Computed values

Ga$_{5}$In$_{2}$P$_{3}$Sb$_{4}$ (#8), O substituting for P (next to 4 In), 1 out of 9; PBEsol (remark: doubtful: it includes the strain energy of another functional's geometry); substitution energy E$_{sub}$: -0.89 eV
BaHfS3 (Cmmm), Se substituting for S (6-fold site), 1 in 18; PBEsol; substitution energy E$_{sub}$: 0.48 eV
Ba$_{2}$Mg$_{17}$ (#166), K substituting for Ba, 1 out of 4; HSE06; substitution energy E$_{sub}$: 1.37 eV
GaIn$_{3}$S$_{2}$Se$_{2}$ (#156), Al substituting for In (site 4 of 6), 1 out of 18; HSE06+D3(BJ) (remark: doubtful: it includes the strain energy of another functional's geometry); substitution energy E$_{sub}$: -0.70 eV
Al$_{4}$CoCu$_{3}$ (#123), Hg substituting for Al (next to 6 Al and 8 Cu), 1 out of 16; PBEsol; substitution energy E$_{sub}$: 0.57 eV
Al8AsSb7 (P3m1), Se substituting for Sb (site 2 of 7), 1 in 21; r2SCAN-L (remark: doubtful: it includes the strain energy of another functional's geometry); substitution energy E$_{sub}$: 0.01 eV
Ge$_{3}$Si$_{8}$Sn$_{5}$ (#1), C substituting for Sn (next to 1 Ge and 3 Si), 1 out of 10; HSE06; substitution energy E$_{sub}$: 2.41 eV
In$_{2}$MgZr$_{9}$ (#123), Al substituting for Mg, 1 out of 4; PET-OMat-S (machine-learned potential); substitution energy E$_{sub}$: -1.33 eV
TaSe2 (P-6m2), Cd substituting for Ta (site 3 of 3), 1 in 12; BEEF-vdW; substitution energy E$_{sub}$: 2.90 eV
Zr2Si (I4/mcm), Nb substituting for Zr, 1 in 16; SCAN (remark: doubtful: it includes the strain energy of another functional's geometry); substitution energy E$_{sub}$: 0.31 eV
Ga$_{3}$InSe$_{4}$, Ge substituting for Ga (site 3 of 3) in a sheet, 1 out of 12; r2SCAN+rVV10 (remark: doubtful); substitution energy E$_{sub}$: 1.92 eV
Zr6C5O (C2/m), B substituting for C (site 1 of 3), 1 in 20; PET-OMAD-S (machine-learned potential); substitution energy E$_{sub}$: 1.16 eV
B$_{2}$Ba$_{4}$N$_{4}$O (#64), Ge substituting for B, 1 out of 8; PBEsol; substitution energy E$_{sub}$: 4.00 eV
GePdTi (#189), Cd substituting for Ge (next to 6 Pd and 3 Ti), 1 out of 9; LDA (remark: doubtful: it includes the strain energy of another functional's geometry); substitution energy E$_{sub}$: 1.93 eV
Ca3In4Ge2 (P31m), Al substituting for In (12-fold site), 1 in 12; MACE-MPA-0 (machine-learned potential); substitution energy E$_{sub}$: 0.05 eV
GeMg$_{2}$PtSr (#107), Ag substituting for Mg, 1 out of 10; HSE06; substitution energy E$_{sub}$: 0.79 eV
ISSb (#12), Br substituting for I, 1 out of 12; r2SCAN+D3(BJ); substitution energy E$_{sub}$: -0.29 eV
AuAg2 (Fddd), Cu substituting for Ag (next to 8 Ag and 4 Au), 1 in 16; PBEsol; substitution energy E$_{sub}$: 0.27 eV
Al$_{3}$Rh$_{2}$Ru (#123), Pb substituting for Al (8-fold site), 1 out of 12; AM05 (remark: doubtful: it includes the strain energy of another functional's geometry); substitution energy E$_{sub}$: 3.69 eV
Hf$_{2}$N$_{4}$Ti$_{3}$ (#164), C substituting for N (site 2 of 2), 1 out of 16; r2SCAN+D3(BJ); substitution energy E$_{sub}$: 1.51 eV
bridgmanite (MgO$_{3}$Si) (#62), H substituting for O (4-fold site), 1 out of 24; PBEsol; substitution energy E$_{sub}$: 6.88 eV
Ba5La3S8 (R-3m), Br substituting for S (next to 4 Ba and 2 La), 1 in 16; SevenNet-l3i5 (machine-learned potential); substitution energy E$_{sub}$: 1.16 eV
CdPb$_{4}$Te$_{5}$ (#12), Al substituting for Pb (site 2 of 2), 1 out of 12; rev-vdW-DF2 (remark: doubtful: it includes the strain energy of another functional's geometry); substitution energy E$_{sub}$: 0.66 eV
BIn$_{2}$LaRu$_{2}$ (#123), Ga substituting for B, 1 out of 4; r2SCAN; substitution energy E$_{sub}$: -0.12 eV